Simulation summary

Q: What does DFT (LDA) give for monoclinic Ti4CO5 in C2/m?
A: The V/N is 10.3 Å3/atom.